the reaction Ir(hfac)(CO)2* → Ir(hfac)(CO)* + CO* on Ir(100), hfac: hexafluoroacetylacetonate; rev-vdW-DF2 (remark: the barrier may be too low, as DFT didn't follow the whole path; it probably has a faster way to split); breaking Ir-C bond distance at the TS: 2.52 Å; imaginary frequency of the transition state (magnitude, rigid slab): 117 cm-1; net QTAIM charge on the adsorbate in the transition state: -0.62 e; ΔZPE‡ (forward): -0.01 eV